Simulation summary

When near-interface N_O in an a-Al$_2$O$_3$/a-InGaZnO$_4$ stack (a-Al$_2$O$_3$ side, 0.4 Å from interface 2, local coordination 2 Al + 2 In) is calculated with DFT (r2SCAN) (remark: one site in one model; a metastable level in HSE06; the glass itself may hold the carrier; includes a wider rearrangement of the stack; not converged with the cell's size; the same calculation in HSE06 missed its lab check), the (+3/+2) charge transition level above the a-InGaZnO$_4$ VBM is 0.68 eV.
When the oxygen vacancy with 2 neighboring O replaced by 2 N near the interface between amorphous SiO$_2$ and amorphous InGaZnO$_4$ (model 2) (at a depth of 0.5 Å in amorphous InGaZnO$_4$ from interface 2) is calculated with HISS (remark: one site in one model; involves a charge at which two N have bonded as N2 or its anion; the defect moves or rebonds away from this site; includes a wider rearrangement of the stack; an unsure charge correction; the same calculation in HSE06 missed its lab check), the (+5/0) charge transition level above the a-InGaZnO$_4$ VBM is 2.32 eV.
We ran hybrid DFT (HSE06) on interstitial oxygen near the interface between amorphous HfO$_2$ and the underlying amorphous InGaZnO$_4$ (depth 3.8 Å in amorphous HfO$_2$ measured from interface 1, 3 Hf bonds in the +2 charge state, 1 Ga + 2 Hf + 1 In bonds in the -2 charge state) (remark: one site in one model; the defect moves or rebonds away from this site; not converged with the cell's size; this method missed its lab check) and found that its (+2/0) charge transition level above the a-InGaZnO$_4$ VBM is 1.59 eV, its trap depth below the conduction band of amorphous InGaZnO$_4$, +2/0 transition is 1.03 eV, its (+2/0) charge transition level above the a-HfO$_2$ VBM is 1.28 eV and its trap depth below the conduction band of amorphous HfO$_2$, +2/0 transition is 4.27 eV.